Simulation summary

| Crystal | Case | Theory | Result |
|---|---|---|---|
| monoclinic HfO2 | (Sn_Hf + Ti_Hf) complex, charge +1, spin 1/2, about C1 symmetry, nucleus: O with 1 Ti at 1.89 Å and 2 Hf at 2.16 to 2.21 Å, 2.58 Å from the atom with the most spin | PBEsol on HSE06 geometries | ¹⁷O isotropic hyperfine coupling constant -9.34 MHz; ¹⁷O anisotropic hfi parameter (A∥ − a)/2 -17.9 MHz; ¹⁷O quadrupole coupling constant -1.81 MHz; net unpaired spin inside the atomic Voronoi polyhedron 0.117 electrons |
| alpha-quartz SiO2 | (Hf_Si + Cu_i) complex, charge +2, spin 1/2, about C1 symmetry, nucleus: O with 2 Si at 1.65 to 1.66 Å and 1 Cu at 2.24 Å, 2.24 Å from the atom with the most spin | PBEsol on HSE06 geometries | ¹⁷O isotropic hyperfine coupling constant -19.2 MHz; ¹⁷O anisotropic hfi parameter (A∥ − a)/2 -8.66 MHz; net unpaired spin inside the atomic Voronoi polyhedron 0.048 electrons |